Computed values

[HSE] AuCoO₂ (#166), (112̄0) surface plane, film thickness 7.2 Å: max. atomic spin moment m_s = 2.904 μ_B
[r²SCAN] PdCu₄ (#12), (0 1 0) surface plane, film thickness 3.7 Å: calculated band-gap energy = 0.00 eV
[PBE0-1/3] Y₆LaSbO₁₂ (#148) (remark: doubtful: it includes the strain energy of another functional's geometry): mixing enthalpy with respect to R3̄ Y₃SbO₆ and R3̄ Y₃LaO₆ = 9.804 meV per atom
[GGA-PBEsol] NpB₁₂ (#225), (0 0 1) surface plane, film thickness 3.7 Å (remark: doubtful): magnetic moment = 0.29 Bohr magnetons per atom
[GGA-PBEsol] BaMnGa₃ (#123), Al_Ga, 1 out of 18: calculated occupied-unoccupied gap = 0.000 eV
[GGA-PBEsol] FeCo4 (P-3m1), (10-10) surface, 8.5 Å film: magnetic moment = 1.84 Bohr magnetons per atom
[r²SCAN] Zr₂TiS₄Se₂ (#8), neutral Se_S (site 3 of 4), 36-atom supercell, referenced to the pure elements (remark: doubtful: it includes the strain energy of another functional's geometry): formation enthalpy = 0.41 eV
[HSEsol] Ir₃Rh (#194), (0001) surface plane, film thickness 6.6 Å (remark: doubtful): WF = 5.74 eV
[PET-MAD-S 1.6 (machine-learned potential)] SiN (#58): average volume per atom = 12.5 Å³ per atom
[HISS] rock-salt GaN (#225): calculated largest gap near E_F = 2.676 eV, calculated occupied-unoccupied gap = 2.676 eV [observed: GaN (P63mc): band gap 3.36 eV (bulk)]
[GGA-PBEsol] SbAsAg₂Se₄ (#10): N(E) within ~0.4 eV of E_F = 0.199 states/eV per atom, mixing enthalpy with respect to R3̄m SbAgSe₂ and R3̄m AsAgSe₂ = 9.550 meV per atom
[GGA-PBEsol] ZrTa₂AlC₂ (#194), Hf_Zr, 1 out of 8: substitution energy E_sub = -0.09 eV
[GGA-PBEsol] BaFeAl₃ (#221), Mn_Fe, 1 out of 7: substitution energy E_sub = 0.40 eV
[GGA-PBEsol] SrAg2GeS4 (Pmn21): calculated band-gap energy = 1.20 eV [observed: SrAg2GeS4 (tetragonal): band gap 1.73 eV]
[HISS] Sr₅SSe₄ (#139), (1 0 0) surface plane, film thickness 4.4 Å: calculated lowest direct bandgap = 3.497 eV
[r²SCAN+D3(BJ)-ATM] CsClF₂ (#58), (0 1 0) surface plane, film thickness 7.6 Å: conduction band minimum below the vacuum level = 2.89 eV
[PET-OMat-S (machine-learned potential)] ZrSbSe (#12), Pb_Sb, 1 out of 10: substitution energy E_sub = 0.81 eV
[GGA-PBEsol] fluorite-type NpH₂, Zr_Np, 1 out of 8 (remark: not the ground state): substitution energy E_sub = -1.92 eV
[r²SCAN] ZrFeNiPd₃ (#160): N(E) within ~0.4 eV of E_F = 0.807 states/eV per atom, spin polarization P close to the Fermi level = -52.98 %, max. atomic spin moment m_s = 3.271 μ_B
[GGA-PBEsol] ZrRuSb (#216), (1 1 0) surface plane, film thickness 11.1 Å: surface energy = 1.55 J m-2
[SevenNet-0 (machine-learned potential)] TiNbFe4 (P-3m1): enthalpy of formation = -0.28 eV atom⁻¹
[LDA] Y₆FeIn₂ (#189), Ga_In, 1 out of 6: N(E) within ~0.4 eV of E_F = 1.353 states/eV per atom, total spin magnetic moment of the cell = 0.000 μ_B, max. atomic spin moment m_s = 0.210 μ_B
[GGA-PBEsol] Mn4NiPd5Cu2 (I4/mmm): N(E) within ~0.4 eV of E_F = 0.468 states/eV per atom, spin polarization P close to the Fermi level = -8.37 %, max. atomic spin moment m_s = 3.704 μ_B
[HSE] Ti₄Rh₃ (#148), neutral Ti_Rh, 28-atom supercell: N(E) within ~0.4 eV of E_F = 0.684 states/eV per atom